{"compound": "ScInN₂", "space_group": "R3̄m", "system": "+3% biaxial strain in the (11-20) plane", "method": "PBE", "energy difference ΔE with respect to the unstrained lattice [meV atom⁻¹]": 24.42, "⟨σ∥⟩ (tension positive) [GPa]": 10.44}